Calculated properties

According to r²SCAN+rVV10, SrCaMgBi2 (Cmc21) has an upper limit on the depth of the polar energy well of 34.5 meV per atom and an excess energy of the non-polar reference phase over the polar crystal of 34.5 meV per atom.
According to r²SCAN+rVV10, SrSnS2 (#8) has an upper limit on the depth of the polar energy well of 20.8 meV per atom and an excess energy of the non-polar reference phase over the polar crystal of 20.8 meV per atom.